Simulation summary

| Formula | Case | Functional | Remark | Result |
|---|---|---|---|---|
| bare a-HfO₂ | tricarbonyl(trimethylenemethane)ruthenium adsorbed on a full inhibitor layer of (dimethylamino)trimethylsilane (bound by SiMe3(NMe2) → SiC3H9* + C2H6N*; 0.8 per nm²), surface cell area 1.19 nm² | transition-state theory on HSE06-D3(BJ)//r2SCAN+rVV10 | not checked against measurements; one patch of a glass that a learned potential made; with estimated vibrations | activation energy of non-dissociative desorption at 250 °C (Arrhenius) 1.07 eV; log10 k_des (k_des in s⁻¹) for desorption of the intact molecule at 150 °C 5.0; log10 k_des (k_des in s⁻¹) for desorption of the intact molecule at 250 °C 7.5; log10 k_des (k_des in s⁻¹) for desorption of the intact molecule at 350 °C 9.1 |
| bare W(110) | triisobutylaluminium adsorbed on a full inhibitor layer of aniline (bound by aniline → C6H6N* + ½ H2; 2.7 per nm²), less one molecule per cell,, 1.48 nm² cell | transition-state theory on r2SCAN+rVV10 | not checked against measurements; with estimated vibrations | activation energy of non-dissociative desorption at 250 °C (Arrhenius) 1.77 eV; log10 of the pre-exponential factor for molecular desorption in s⁻¹ at 250 °C 19.4; log10 k_des (k_des in s⁻¹) for desorption of the intact molecule at 150 °C -1.7; log10 k_des (k_des in s⁻¹) for desorption of the intact molecule at 250 °C 2.4; log10 k_des (k_des in s⁻¹) for desorption of the intact molecule at 350 °C 5.1 |
| bare cubic-phase TaN(100) with a distortion | MoCl5 adsorbed on a full inhibitor layer of (dimethylamino)trimethylsilane (bound by SiMe3(NMe2) → SiC5H14N* + ½ H2; 1.9 per nm²), surface cell area 1.54 nm² | transition-state theory on rev-vdW-DF2//r2SCAN+rVV10 | not checked against measurements; its electronic state is in doubt; the ideal slab's distortion is peculiar to this cell; with estimated vibrations | activation energy of non-dissociative desorption at 400 °C (Arrhenius) 5.72 eV; log10 k_des (k_des in s⁻¹) for desorption of the intact molecule at 250 °C -35.5; log10 k_des (k_des in s⁻¹) for desorption of the intact molecule at 400 °C -23.2; log10 k_des (k_des in s⁻¹) for desorption of the intact molecule at 550 °C -15.4 |
| bare Ru(0001) surface | bis(cyclopentadienyl)nickel adsorbed on a full inhibitor layer of aniline (bound by aniline → C6H6N* + ½ H2; 1.9 per nm²), less one molecule per cell,, surface cell area 1.57 nm² | transition-state theory on optB88-vdW//r2SCAN+rVV10 | not checked against measurements; with estimated vibrations | activation energy of non-dissociative desorption at 250 °C (Arrhenius) 3.14 eV; log10 k_des (k_des in s⁻¹) for desorption of the intact molecule at 150 °C -17.9; log10 k_des (k_des in s⁻¹) for desorption of the intact molecule at 250 °C -10.7; log10 k_des (k_des in s⁻¹) for desorption of the intact molecule at 350 °C -5.9 |
| dehydrated surface of amorphous SiO₂ bearing strained, exposed Si centers and 1.4 free OH groups per square nanometer | methoxo(methyl)bis(methylcyclopentadienyl)hafnium adsorbed, surface cell area 1.45 nm² | transition-state theory on rev-vdW-DF2//r2SCAN+rVV10 | not checked against measurements; one patch of a glass that a learned potential made; the slab has a lower form | activation energy of non-dissociative desorption at 250 °C (Arrhenius) 1.65 eV; log10 k_des (k_des in s⁻¹) for desorption of the intact molecule at 150 °C 2.2; log10 k_des (k_des in s⁻¹) for desorption of the intact molecule at 250 °C 6.0; log10 k_des (k_des in s⁻¹) for desorption of the intact molecule at 350 °C 8.5; log10 k_des (k_des in s⁻¹) for desorption of the intact molecule at 450 °C 10.3 |
| TiN (100), bare | MoCl5 adsorbed on a full inhibitor layer of diethyl sulfide (bound by Et2S → C2H5S* + C2H5*; 2.2 per nm²), surface cell area 1.78 nm² | transition-state theory on optB88-vdW//r2SCAN+rVV10 | not checked against measurements; with estimated vibrations | activation energy of non-dissociative desorption at 400 °C (Arrhenius) 3.17 eV; log10 k_des (k_des in s⁻¹) for desorption of the intact molecule at 250 °C -11.2; log10 k_des (k_des in s⁻¹) for desorption of the intact molecule at 400 °C -4.4; log10 k_des (k_des in s⁻¹) for desorption of the intact molecule at 550 °C -0.1 |
| hydroxylated wz-ZnO(0001) slab with a bridging OH surface density of 5.6 nm⁻² | tetrakis(ethylmethylamido)hafnium adsorbed, surface cell area 1.08 nm² | transition-state theory on HSE06-D3(BJ)//r2SCAN+rVV10 | not checked against measurements; includes a rearrangement of the surface; the polar slab has an unscreened field | activation energy of non-dissociative desorption at 250 °C (Arrhenius) 3.23 eV; log10 k_des (k_des in s⁻¹) for desorption of the intact molecule at 150 °C -13.5; log10 k_des (k_des in s⁻¹) for desorption of the intact molecule at 250 °C -6.2; log10 k_des (k_des in s⁻¹) for desorption of the intact molecule at 350 °C -1.2; log10 k_des (k_des in s⁻¹) for desorption of the intact molecule at 450 °C 2.4 |
| bare Pt(111) surface | HfCl4 adsorbed on a full inhibitor layer of butanal (bound by butanal → C4H7O* + ½ H2; 5.4 per nm²), less one molecule per cell,, surface cell area 1.67 nm² | transition-state theory on r2SCAN+rVV10 | not checked against measurements; the reference layer relaxed to a lower form; with estimated vibrations | activation energy of non-dissociative desorption at 250 °C (Arrhenius) 1.33 eV; log10 of the pre-exponential factor for molecular desorption in s⁻¹ at 250 °C 17.2; log10 k_des (k_des in s⁻¹) for desorption of the intact molecule at 150 °C 1.3; log10 k_des (k_des in s⁻¹) for desorption of the intact molecule at 250 °C 4.3; log10 k_des (k_des in s⁻¹) for desorption of the intact molecule at 350 °C 6.4 |
| a-Al₂O₃ (F coverage: 7.2 nm⁻²) | tetrakis(tert-butoxo)hafnium adsorbed, surface cell area 2.22 nm² | transition-state theory on rev-vdW-DF2//r2SCAN+rVV10 | not checked against measurements; includes a rearrangement of the surface; one patch of a glass that a learned potential made; the slab has a lower form | activation energy of non-dissociative desorption at 250 °C (Arrhenius) 2.12 eV; log10 k_des (k_des in s⁻¹) for desorption of the intact molecule at 150 °C -1.6; log10 k_des (k_des in s⁻¹) for desorption of the intact molecule at 250 °C 3.2; log10 k_des (k_des in s⁻¹) for desorption of the intact molecule at 350 °C 6.5; log10 k_des (k_des in s⁻¹) for desorption of the intact molecule at 450 °C 8.8 |
| amorphous WO3 with 4.1 OH per nm² (a model of tungsten's native oxide) | tetrakis(dimethylamido)hafnium adsorbed on a full inhibitor layer of butylphosphonic acid (bound by BuPO3H2 + OH* → PC4H10O3* + H2O; 1.4 per nm²), less one molecule per cell,, 1.46 nm² cell | transition-state theory on rev-vdW-DF2//r2SCAN+rVV10 | not checked against measurements; one patch of a glass that a learned potential made; with estimated vibrations | activation energy of non-dissociative desorption at 250 °C (Arrhenius) 1.02 eV; log10 k_des (k_des in s⁻¹) for desorption of the intact molecule at 150 °C 10.5; log10 k_des (k_des in s⁻¹) for desorption of the intact molecule at 250 °C 12.8 |